First-principles data

When Cu2SnGeO6 [Pmm2] (-1.5% biaxial strain in the (001) plane) is calculated with OFR2, the electronic density of states near the Fermi level (within about 0.2 eV) is 0.472 states/eV per atom.
When Fe5Pt3 [I-4m2] is calculated with r²SCAN, the electronic density of states near the Fermi level (within about 0.2 eV) is 0.721 states/eV per atom, the spin polarisation of the electronic states near the Fermi level is -68.69 % and the maximum site-projected spin moment is 3.160 μ_B.
We ran DFT-LDA on Ni2AuSn [Amm2] and found that its electronic density of states near the Fermi level (within about 0.2 eV) is 0.684 states/eV per atom.
When Pb2RuTaO6 [P4/mmm] (at 15 GPa) is calculated with GGA-PBEsol, the electronic density of states near the Fermi level (within about 0.2 eV) is 0.335 states/eV per atom, the spin polarisation of the electronic states near the Fermi level is -23.41 % and the maximum site-projected spin moment is 0.427 μ_B.